Computed values

Within PBEsol, ordered K₀.₅Li₀.₅TaO₃ (R3, no. 146) (+1.5% biaxial strain in the (0001) plane, other dimensions held) is found to have a strain energy of 2.419 meV per atom and a half-trace of the in-plane stress tensor (compression negative) of 2.864 GPa.
Within PBE, Mn₆IrPd (P-6m2, no. 187) (+0.8% uniaxial strain along [0001]) is found to have a length of lattice vector a of 5.185 Å, a lattice parameter c of 4.062 Å, a density of 11.03 g/cm³, a nearest-neighbor distance averaged over all atoms of 2.429 Å, a distance from iridium to the closest atom in its first coordination shell of 2.596 Å and a longest Ir bond length in the first coordination shell of 2.598 Å.
Within PBEsol, AsTe (Fm-3m, no. 225) is found to have an average volume per atom of 25.0 Å³ per atom.
Within PBE, CoNi₃Si₄ (Pm, no. 6) (+4.5% biaxial strain in the (010) plane) is found to have a D(E) averaged from about 0.2 eV below to about 0.2 eV above E_F of 0.373 states/eV per atom, a strain energy of 17.59 meV per atom and a half-trace of the in-plane stress tensor (compression negative) of 5.439 GPa.
CdMnTe₂ (Cm, no. 8) (+0.75% uniaxial strain along [010]) was studied in PW91, where its maximum spin magnetic moment on a single atom equals 4.089 Bohr magnetons.
ZnF₂ (P6₂22, no. 180) was studied in PBEsol, where its reciprocal of the direction-averaged inverse hole effective mass equals 1.998 m0.
Within PBEsol, Co3Ru3Ni2 (Pmm2) is found to have a total magnetic moment per atom of 0.11 Bohr magnetons per atom.
Ge2GaSb3Se8 (C222) was studied in PBE, where its D(E) averaged from about 0.4 eV below to about 0.4 eV above E_F equals 0.358 states/eV per atom.
Si2CGe (P-4m2) was studied in PET-OMat-S (machine-learned potential), where its average volume per atom equals 15.4 Å³ per atom.
Within PBEsol, Y₃Hf₃CoHg₂ (Amm2, no. 38) is found to have a theoretical bandgap energy of 0.00 eV.
ordered Hf₀.₅Ti₀.₅B (Pmc2₁, no. 26) (+1% uniaxial strain along [100]) was studied in PBEsol, where its length of lattice vector a equals 3.151 Å, its length of lattice vector b equals 4.725 Å, its lattice parameter c equals 6.266 Å, its density equals 8.827 g/cm³, its nearest-neighbor distance averaged over all atoms equals 2.125 Å and its distance from boron to the closest atom in its first coordination shell equals 1.851 Å.
Within MS2, HfTiO4 (P-4m2) is found to have a theoretical bandgap energy of 2.78 eV. Measurements on HfTiO4 (orthorhombic, Pbcn) find an optical gap of 3.42 eV (film, as deposited, indirect allowed transition, XPS Hf:Ti 0.48:0.52, optical absorption).